DFT results

compound	system	method	remark	log10 of the net turnover frequency in s⁻¹ at 150 °C, neglecting competing reactions	log10 of the net turnover frequency in s⁻¹ at 250 °C, neglecting competing reactions	log10 of the net turnover frequency in s⁻¹ at 350 °C, neglecting competing reactions
methylated amorphous SiO2 (a model of SiOCH), with 2.8 Si-CH3 and 1.4 OH per nm²	reaction [C4H12NSi]* + CoCp(CO)2 → [C4H12NSi]Co(C5H5)(CO)* + CO (CoCp(CO)2 = dicarbonyl(cyclopentadienyl)cobalt) at a full inhibitor layer of bis(dimethylamino)dimethylsilane (bound by SiMe2(NMe2)2 + H* → SiC4H12N* + C2H7N; 0.7 per nm²), 1.45 nm² cell, gas at 10 Pa	transition-state theory on optB88-vdW//r²SCAN+rVV10	not checked against measurements; one patch of a glass that a learned potential made; the slab may have a lower form; with estimated vibrations	-14.0	-11.5	-9.8
pristine Ru(0001)	reaction [I]* + HfCl4 → Cl* + [I]HfCl3 at a full inhibitor layer of iodoethane (bound by EtI → C2H4* + I* + ½ H2; 2.5 per nm²), 1.57 nm² supercell, gas pressure 10 Pa	transition-state theory on optB88-vdW//r²SCAN+rVV10	not checked against measurements; no saddle was found; the products lie above the transition state; with estimated vibrations	-9.5	-6.8	-4.9
amorphous Si$_3$N$_4$ surface with 4.3 NH$_2$ nm⁻² and 4.3 NH nm⁻²	reaction RuO4 → RuO4* (in which the surface's Si-N bond parts) at a full inhibitor layer of pivalic acid (bound by tBuCOOH + NH2* → C5H9O2* + NH3; 3.4 per nm²), less one molecule per cell,, 1.16 nm² supercell, gas pressure 10 Pa	transition-state theory on rev-vdW-DF2//r²SCAN+rVV10	not checked against measurements; from a constrained structure, not a true saddle; its edge-sharing tetrahedra may be unusually reactive; one patch of a glass that a learned potential made; the final products' energy is unknown; the slab has a lower form; with estimated vibrations	-70.7	-57.0	-47.7
a-HfO$_2$ with an OH site density of 6.7 sites/nm²	reaction Hf(NEtMe)4 → HfC12H32N4(H)* (in which the surface's O-H bond parts, with what it took from the surface in brackets; Hf(NEtMe)4 = tetrakis(ethylmethylamido)hafnium) at a full inhibitor layer of (dimethylamino)trimethylsilane (bound by SiMe3(NMe2) + H* → SiC3H9* + C2H7N; 2.5 per nm²), less one molecule per cell,, 1.19 nm² supercell, gas pressure 10 Pa	transition-state theory on ωB97M-V//r²SCAN+rVV10	not checked against measurements; a product has no bond to the surface, and might desorb; crowded by its periodic images; one patch of a glass that a learned potential made; the product can fall back, so it assumes a further step that takes 1 s; with estimated vibrations	-7.3	-9.7	-11.4
bare W(110)	reaction HfCp(NMe2)3 → C11H22HfN3* + H* (by C-H scission; HfCp(NMe2)3 = (cyclopentadienyl)tris(dimethylamido)hafnium) at a full inhibitor layer of pyridine (bound by pyridine → C5H4N* + ½ H2; 4.7 per nm²), 1.48 nm² cell, gas at 10 Pa	transition-state theory on optB88-vdW//r²SCAN+rVV10	not checked against measurements; a product has no bond to the surface, and might desorb; assumes that the H is carried off; with estimated vibrations	-33.4	-28.4	-24.9
clean TiN (100) facet	reaction [C5H4N]* + Ru(PhEt)(Et-chd) → [C5H4N]Ru(PhEt)* + Et-chd (Ru(PhEt)(Et-chd) = (1-ethyl-1,4-cyclohexadiene)(ethylbenzene)ruthenium) at a full inhibitor layer of pyridine (bound by pyridine → C5H4N* + ½ H2; 4.5 per nm²), 1.78 nm² supercell, gas pressure 10 Pa	transition-state theory on rev-vdW-DF2//r²SCAN+rVV10	not checked against measurements; from a constrained structure, not a true saddle; its electronic state is in doubt; the final products' energy is unknown; with estimated vibrations	-69.9	-56.8	-47.9
a-Al$_2$O$_3$ with an OH site density of 7.2 sites/nm²	reaction [C2H5O]* + Mo(cht)(CO)3 → [C2H5O]Mo(cht)(CO)2* + CO (Mo(cht)(CO)3 = tricarbonyl(cycloheptatriene)molybdenum) at a full inhibitor layer of ethanol (bound by EtOH + OH* → C2H5O* + H2O; 5.4 per nm²), 1.11 nm² supercell, gas pressure 10 Pa	transition-state theory on HSE06-D3(BJ)//r²SCAN+rVV10	not checked against measurements; a spectator ligand has slipped on or left its metal; an unconfirmed saddle; one patch of a glass that a learned potential made; the separated products may be too high; the slab has a lower form; with estimated vibrations	-25.5	-21.1	-18.0
pristine Mo(110)	reaction Mo(NtBu)2(NMe2)2 → Mo(NtBu)(NMe2)2* + NtBu* (Mo(NtBu)2(NMe2)2 = bis(tert-butylimido)bis(dimethylamido)molybdenum) at a full inhibitor layer of ethanol (bound by EtOH → C2H5O* + ½ H2; 5.9 per nm²), 1.54 nm² supercell, gas pressure 10 Pa	transition-state theory on rev-vdW-DF2//r²SCAN+rVV10	not checked against measurements; a structure isn't fully relaxed; from a constrained structure, not a true saddle; the final products' energy is unknown; the inhibitors move aside, over an unknown barrier; with estimated vibrations	-58.0	-48.1	-41.4